Compound, Symmetry, Case, experiment, Functional, Remark, Result
BaAgIn₂Ge, Imm2, lattice fixed to that of BaMgIn₂Ge, -, DFT (PBEsol), -, "density of states within about 0.2 eV of the Fermi level 0.292 states/eV per atom; Drude plasma energy (mean over directions) 3.639 eV; resistivity times mean free path, ρλ (mean over directions) 26.93 10⁻¹⁶ Ω m²"
LaY₂In, P4/mmm, -, -, DFT (PBEsol), -, density of states within about 0.2 eV of the Fermi level 0.983 states/eV per atom; mean Fermi velocity 2.878 10⁵ m/s; shear modulus (Hill average) 27.80 GPa; Young's modulus (Hill average) 68.28 GPa; elastic constant C11 75.60 GPa; elastic constant C12 18.13 GPa
TaNbTiN₃, Amm2, -, -, hybrid DFT (HSE06), -, density of states within about 0.2 eV of the Fermi level 0.358 states/eV per atom
HfAlC₂, P4/mmm, -, -, HISS+SOC, -, density of states within about 0.2 eV of the Fermi level 0.490 states/eV per atom; mean Fermi velocity 5.001 10⁵ m/s
AgBrCl, P2₁/m, "+2% [010] uniaxial strain, lateral dimensions fixed", -, rev-vdW-DF2, -, density of states within about 0.2 eV of the Fermi level 0.745 states/eV per atom
GeTa3C3Sn, Amm2, -, -, DFT (LDA), -, density of states within about 0.2 eV of the Fermi level 0.377 states/eV per atom
Mn₃Ir, Pm-3m, -, "ordered moment 2.6 μB (L12 (AuCu3 type), for Mn)", WC, -, density of states within about 0.2 eV of the Fermi level 1.668 states/eV per atom; mean Fermi velocity 2.367 10⁵ m/s; spin polarisation near the Fermi level -8.27 %; largest spin moment on one atom 3.521 μB
YNi2Ge2, I4/mmm, -, -, AM05, -, density of states within about 0.2 eV of the Fermi level 0.661 states/eV per atom
NaAgS, P-6m2, -, -, MS0, -, density of states within about 0.2 eV of the Fermi level 0.024 states/eV per atom
Sc₂RuNi, P4/mmm, -, -, LDA (VWN), -, density of states within about 0.2 eV of the Fermi level 0.403 states/eV per atom; mean Fermi velocity 4.367 10⁵ m/s
Cd₃SnTe₄, R-3m, lattice fixed to that of Pb₃SnTe₄, -, r²SCAN+rVV10, -, density of states within about 0.2 eV of the Fermi level 0.183 states/eV per atom
ScCo₂In, Fm-3m, -, -, PBEsol+SOC, -, density of states within about 0.2 eV of the Fermi level 0.455 states/eV per atom
Au₃Pd, P6₃/mmc, -, -, DFT (r2SCAN), -, density of states within about 0.2 eV of the Fermi level 0.297 states/eV per atom
1T-silicon ditelluride, P-3m1, -, -, rVV10, -, density of states within about 0.2 eV of the Fermi level 0.525 states/eV per atom; mean Fermi velocity 5.035 10⁵ m/s
W₂IrPt, P4/mmm, -, -, MS2, doubtful, density of states within about 0.2 eV of the Fermi level 0.498 states/eV per atom; mean Fermi velocity 5.402 10⁵ m/s
TaW2B6, R-3m, -1.5% uniaxial strain along [11-20], -, mBEEF, -, "density of states within about 0.2 eV of the Fermi level 0.300 states/eV per atom; energy relative to the unstrained cell 3.408 meV/atom; uniaxial stress, positive in tension -8.332 GPa"
L12 Pt₃In, Pm-3m, "+2.25% [111] uniaxial strain, lateral dimensions fixed", -, hybrid DFT (HSE06), -, "density of states within about 0.2 eV of the Fermi level 0.603 states/eV per atom; mean Fermi velocity 4.898 10⁵ m/s; energy relative to the unstrained cell 7.731 meV/atom; uniaxial stress, positive in tension 6.742 GPa"
Li₃Te₂, P-3m1, -, -, DFT (LDA), -, density of states within about 0.2 eV of the Fermi level 0.634 states/eV per atom
YZr2N3, I4/mmm, -, -, DFT (r2SCAN), -, "density of states within about 0.2 eV of the Fermi level 0.260 states/eV per atom; Drude plasma energy (mean over directions) 6.278 eV; Drude plasma energy (in the basal plane) 6.709 eV; Drude plasma energy (along c) 5.313 eV; resistivity times mean free path, ρλ (mean over directions) 11.37 10⁻¹⁶ Ω m²; resistivity times mean free path, ρλ (in the basal plane) 10.22 10⁻¹⁶ Ω m²"
Pb₄Bi₂O, I4/mmm, -, -, WC, -, density of states within about 0.2 eV of the Fermi level 0.251 states/eV per atom
RhNiCuGa, F-43m, -, -, vdW-DF3-opt2, -, density of states within about 0.2 eV of the Fermi level 0.342 states/eV per atom; mean Fermi velocity 5.123 10⁵ m/s
dimolybdenum nitride, R-3m, at 8 gigapascals, -, DFT (PBEsol), -, density of states within about 0.2 eV of the Fermi level 0.550 states/eV per atom; mean Fermi velocity 4.254 10⁵ m/s
YbCd₂Sb₂, P-3m1, -, -, DFT (r2SCAN), 4f levels left out, density of states within about 0.2 eV of the Fermi level 1.616 states/eV per atom
ZrRuNiMg, F-43m, -, -, BEEF-vdW, -, density of states within about 0.2 eV of the Fermi level 0.380 states/eV per atom; mean Fermi velocity 3.290 10⁵ m/s
ScZrZn₂, P4/mmm, -, -, optB86b-vdW, -, density of states within about 0.2 eV of the Fermi level 0.933 states/eV per atom; mean Fermi velocity 2.269 10⁵ m/s
Sr2LuWO6, C2/m, +4.5% shear strain between [100] and [010], -, r²SCAN+D3(BJ), -, density of states within about 0.2 eV of the Fermi level 0.354 states/eV per atom; energy relative to the unstrained cell 3.979 meV/atom; shear stress 2.351 GPa
Hf₂Co, I4/mcm, -, -, SCAN+rVV10, -, density of states within about 0.2 eV of the Fermi level 0.922 states/eV per atom
VAu₃, P4/nmm, -, -, r²SCAN+SOC, -, density of states within about 0.2 eV of the Fermi level 0.715 states/eV per atom
CoAlSi, F-43m, -, -, r²SCAN+rVV10, -, "density of states within about 0.2 eV of the Fermi level 0.630 states/eV per atom; mean Fermi velocity 5.731 10⁵ m/s; Drude plasma energy (mean over directions) 6.827 eV; resistivity times mean free path, ρλ (mean over directions) 6.939 10⁻¹⁶ Ω m²"
W4AlC2As, P-6m2, -, -, DFT (r2SCAN), -, density of states within about 0.2 eV of the Fermi level 0.578 states/eV per atom
CaLu2AlO, P4/mmm, -, -, AM05, -, density of states within about 0.2 eV of the Fermi level 0.426 states/eV per atom
Mg2CdPd3Zn2, Immm, -, -, vdW-DF3-opt1, -, density of states within about 0.2 eV of the Fermi level 0.280 states/eV per atom